Computed values

Q: What does GAM give for TiNbRh2Cu (No. 40)?
A: The formation energy from the elements is -0.12 eV atom⁻¹.

Q: What does r2SCAN+rVV10 give for Ti2SnSe6 (No. 12)?
A: The crystal density is 5.215 g cm⁻³, the average nearest-neighbor distance ⟨d_NN⟩ is 2.562 angstrom, the a-axis length is 16.43 angstrom, the lattice constant b is 3.658 angstrom, the c-axis lattice parameter is 7.559 angstrom and the interaxial angle β in the conventional cell is 105.3 deg.

Task: estimate the SCAN result for MnSO4 (Cmcm) (-3.6% biaxial strain in the (001) plane).
Answer: magnetic moment per atom 0.83 μ_B/atom

Task: estimate the HISS result for LuTe (P-6m2).
Answer: calculated bandgap 0.00 eV

Task: estimate the r2SCAN meta-GGA result for K2UO4 (No. 139).
Answer: ε_s 11.9

Q: What does DFT (PBEsol) give for VNi2Si (No. 11)?
A: The average volume per atom is 11.3 Å³ per atom.

Q: What does r2SCAN+rVV10 give for C4H4Cl2HgN2O (No. 14) (under 4.5 GPa)?
A: The effective mass of electrons is 1.53 m₀.

Task: estimate the r2SCAN meta-GGA result for Ta2Cr3C2N3 (P3m1) (-1.5% biaxial strain in the (0001) plane).
Answer: strain perpendicular to the (0001) plane 0.642 %